Na2Au3 [Immm] by PBE+D3(BJ) -> near-Fermi-level density of states (DOS, window half-width ≈ 0.2 eV) 0.236 states/eV per atom